Calculated properties

non-crystalline Te-Ge-Sn (25 at.% Ge and 12 at.% Sn, balance Te) by r2SCAN+rVV10 (remark: a learned potential made the glass; this method failed its lab check; its conductivities tend to be low) -> Allen-Feldman thermal conductivity (600 K) 0.150 W/(m K)
non-crystalline Hf-Si-La-O (cation ratio Hf:Si:La = 56:26:18) by r2SCAN+rVV10 (remark: a learned potential made the glass; this method failed its lab check; its conductivities tend to be low) -> Allen-Feldman thermal conductivity (600 K) 0.785 W/(m K)
amorphous Al53Mg47 oxynitride with 9% N by r2SCAN+rVV10 (remark: a learned potential made the glass; this method failed its lab check; its conductivities tend to be low) -> Allen-Feldman thermal conductivity (100 K) 0.611 W/(m K), Allen-Feldman thermal conductivity (150 K) 0.945 W/(m K), Allen-Feldman thermal conductivity (200 K) 1.19 W/(m K), Allen-Feldman thermal conductivity (250 K) 1.35 W/(m K), Allen-Feldman thermal conductivity (400 K) 1.62 W/(m K), Allen-Feldman thermal conductivity (500 K) 1.70 W/(m K)
non-crystalline IZO (In:Zn = 61:39) by r2SCAN+rVV10 (remark: a learned potential made the glass; this method failed its lab check; its conductivities tend to be low) -> Allen-Feldman thermal conductivity (100 K) 0.462 W/(m K), Allen-Feldman thermal conductivity (150 K) 0.596 W/(m K), Allen-Feldman thermal conductivity (200 K) 0.686 W/(m K), Allen-Feldman thermal conductivity (250 K) 0.747 W/(m K), Allen-Feldman thermal conductivity (400 K) 0.836 W/(m K), Allen-Feldman thermal conductivity (500 K) 0.862 W/(m K)
non-crystalline Hf-Mg-O (cation ratio Hf:Mg = 88:12) by r2SCAN+rVV10 (remark: a learned potential made the glass; this method failed its lab check; its conductivities tend to be low) -> Allen-Feldman thermal conductivity (600 K) 0.978 W/(m K)
non-crystalline Te-Ge-Sb-Sn (30 at.% Ge, 19 at.% Sb and 12 at.% Sn, balance Te) by r2SCAN+rVV10 (remark: a learned potential made the glass; this method failed its lab check; its conductivities tend to be low) -> Allen-Feldman thermal conductivity (100 K) 0.153 W/(m K), Allen-Feldman thermal conductivity (150 K) 0.159 W/(m K), Allen-Feldman thermal conductivity (200 K) 0.161 W/(m K), Allen-Feldman thermal conductivity (250 K) 0.163 W/(m K), Allen-Feldman thermal conductivity (400 K) 0.164 W/(m K), Allen-Feldman thermal conductivity (500 K) 0.164 W/(m K)
amorphous C48B26N26 at 3.254 g/cm³ by r2SCAN+rVV10 (remark: a learned potential made the glass; the glass is under strong stress; this method failed its lab check; its conductivities tend to be low) -> Allen-Feldman thermal conductivity (100 K) 0.466 W/(m K), Allen-Feldman thermal conductivity (150 K) 0.917 W/(m K), Allen-Feldman thermal conductivity (200 K) 1.39 W/(m K), Allen-Feldman thermal conductivity (250 K) 1.82 W/(m K), Allen-Feldman thermal conductivity (400 K) 2.75 W/(m K), Allen-Feldman thermal conductivity (500 K) 3.12 W/(m K)
amorphous Ge20Te30S25Se25 by r2SCAN+rVV10 (remark: a learned potential made the glass; this method failed its lab check; its conductivities tend to be low) -> Allen-Feldman thermal conductivity (600 K) 0.133 W/(m K)
non-crystalline (Si0.74Te0.26)O2 by r2SCAN+rVV10 (remark: a learned potential made the glass; this method failed its lab check; its conductivities tend to be low) -> Allen-Feldman thermal conductivity (100 K) 0.387 W/(m K), Allen-Feldman thermal conductivity (150 K) 0.520 W/(m K), Allen-Feldman thermal conductivity (200 K) 0.611 W/(m K), Allen-Feldman thermal conductivity (250 K) 0.676 W/(m K), Allen-Feldman thermal conductivity (400 K) 0.794 W/(m K), Allen-Feldman thermal conductivity (500 K) 0.836 W/(m K)
non-crystalline Se-Si-S-Ge (20 at.% Si, 16 at.% S and 14 at.% Ge, balance Se) by r2SCAN+rVV10 (remark: a learned potential made the glass; this method failed its lab check; its conductivities tend to be low) -> Allen-Feldman thermal conductivity (600 K) 0.154 W/(m K)
non-crystalline Sn-Al-O (cation ratio Sn:Al = 80:20) by r2SCAN+rVV10 (remark: a learned potential made the glass; this method failed its lab check; its conductivities tend to be low) -> Allen-Feldman thermal conductivity (100 K) 0.426 W/(m K), Allen-Feldman thermal conductivity (150 K) 0.586 W/(m K), Allen-Feldman thermal conductivity (200 K) 0.702 W/(m K), Allen-Feldman thermal conductivity (250 K) 0.786 W/(m K), Allen-Feldman thermal conductivity (400 K) 0.922 W/(m K), Allen-Feldman thermal conductivity (500 K) 0.964 W/(m K)
non-crystalline (Hf0.93Si0.07)O2 by r2SCAN+rVV10 (remark: a learned potential made the glass; this method failed its lab check; its conductivities tend to be low) -> Allen-Feldman thermal conductivity (600 K) 0.957 W/(m K)
non-crystalline Zr-La-Al-Si-O (cation ratio Zr:La:Al:Si = 37:31:25:7) by r2SCAN+rVV10 (remark: a learned potential made the glass; this method failed its lab check; its conductivities tend to be low) -> Allen-Feldman thermal conductivity (100 K) 0.416 W/(m K), Allen-Feldman thermal conductivity (150 K) 0.581 W/(m K), Allen-Feldman thermal conductivity (200 K) 0.700 W/(m K), Allen-Feldman thermal conductivity (250 K) 0.783 W/(m K), Allen-Feldman thermal conductivity (400 K) 0.913 W/(m K), Allen-Feldman thermal conductivity (500 K) 0.953 W/(m K)
amorphous Sb24Ge14Te62 by r2SCAN+rVV10 (remark: a learned potential made the glass; this method failed its lab check; its conductivities tend to be low) -> Allen-Feldman thermal conductivity (600 K) 0.153 W/(m K)
non-crystalline Hf-Y-Si-O (cation ratio Hf:Y:Si = 71:19:10) by r2SCAN+rVV10 (remark: a learned potential made the glass; this method failed its lab check; its conductivities tend to be low) -> Allen-Feldman thermal conductivity (100 K) 0.392 W/(m K), Allen-Feldman thermal conductivity (150 K) 0.542 W/(m K), Allen-Feldman thermal conductivity (200 K) 0.655 W/(m K), Allen-Feldman thermal conductivity (250 K) 0.737 W/(m K), Allen-Feldman thermal conductivity (400 K) 0.869 W/(m K), Allen-Feldman thermal conductivity (500 K) 0.911 W/(m K)
non-crystalline Se-S-Ge (27 at.% S and 16 at.% Ge, balance Se) by r2SCAN+rVV10 (remark: a learned potential made the glass; this method failed its lab check; its conductivities tend to be low) -> Allen-Feldman thermal conductivity (600 K) 0.130 W/(m K)